clean wurtzite ZnO(10-10), surface Zn atom (bonded to 3 O, and to Cl of the adsorbate; level with the adsorbate-free surface's top heavy atom; one of 3 alike) beside the adsorbed product of the step SiCl3* → SiCl2* + Cl* (earlier: Si2Cl6 dissociates at its bond to SiCl3; SiCl3 = trichlorosilyl), 0.75 nm⁻² coverage by r²SCAN ΔSCF on r²SCAN+rVV10 geometries (remark: its lab check passed, but had no case like this; its calibration, in a metal, may not carry over; the product may have lower forms) -> Zn 2p3/2 core-level binding energy (CLBE, from the surface's pre-adsorption vacuum level, aligned to one measured peak) 1026.36 eV